First-principles data

Calculations on a thin film exposing the (001) face of La3Ag2Al4 (approximately 8 Å thick, indexed in the unit cell of the ordered structure) with HSE12s yield a DOS within ~0.2 eV of EF of 0.375 states/eV per atom.
With PBEsol, we obtain for Mo on the Zn site in ZnN6 [C2, No. 5] (12.5% Mo substitution) a calculated E_LUMO − E_HOMO of 0.594 eV.
With r²SCAN+SOC, we obtain for Nb on the W site in monoclinic WP2 (sublattice concentration 1/12) (remark: doubtful: it includes the strain energy of another functional's geometry) a ΔE_sub of -1.09 eV.
With r2SCAN, we obtain for neutral Ni on the Al site (next to 6 Al, 6 Co and 2 Ni) in Co5Ni2Al7 [C2/m, No. 12] (supercell size: 28 atoms) (remark: doubtful: a label or description may not fit the structure that was computed) a mean outward relaxation of the nearest neighbours around the defect of -0.015 Å.